NaK3P2O6F2 in P-3m1, #164
functional: hybrid DFT (HSE06)
calculated least direct gap: 6.37 eV
density: 2.59 g/cm³
energy above competing phases: -2 meV/atom

Hg2HfF6 in R3m
functional: r²SCAN, static, by perturbation theory
powder's static d: 7.19 pm/V
static d for like polarisations in the best direction: 14.30 pm/V